Computed values

Crystal  Space group  Theory  Theoretical lowest direct bandgap [eV]
GaAlAg2S4  No. 82  RS-DDH+SOC  2.868
BiCaBaF  No. 129  PBEsol0  2.360